Calculated properties

Brittle cleavage parallel to the (110) crystallographic plane of barium zirconate (Pm-3m) (cubic ABX3 perovskite lattice) was studied in r2SCAN meta-GGA (remark: this method missed its lab check; leaves out plastic flow and lattice trapping), where its Griffith mode-I fracture toughness (lowest over the crack front's directions) equals 0.84 MPa m^0.5 and its Griffith mode-I fracture toughness (highest over the crack front's directions) equals 0.86 MPa m^0.5.

Within r2SCAN meta-GGA, brittle cleavage parallel to the (110) crystallographic plane of intermetallic CuBe (Pm-3m) (remark: this method missed its lab check; leaves out plastic flow and lattice trapping) is found to have a Griffith mode-I fracture toughness (lowest over the crack front's directions) of 0.88 MPa m^0.5 and a Griffith mode-I fracture toughness (highest over the crack front's directions) of 1.03 MPa m^0.5.

Within r2SCAN meta-GGA, brittle cleavage parallel to the (001) crystallographic plane of dititanium nitride (P4_2/mnm) (anti-rutile-type structure) (remark: this method missed its lab check; r2SCAN probably overstates the clean faces' magnetism; leaves out plastic flow and lattice trapping) is found to have a Griffith mode-I fracture toughness (lowest over the crack front's directions) of 1.52 MPa m^0.5 and a Griffith mode-I fracture toughness (highest over the crack front's directions) of 1.54 MPa m^0.5.

Within r2SCAN meta-GGA, cleavage on the (100) plane of AlN (F-43m) (remark: this method missed its lab check; may depend on the slab's thickness; leaves out plastic flow and lattice trapping) is found to have a Griffith mode-I fracture toughness (lowest over the crack front's directions) of 1.57 MPa m^0.5 and a Griffith mode-I fracture toughness (highest over the crack front's directions) of 1.64 MPa m^0.5.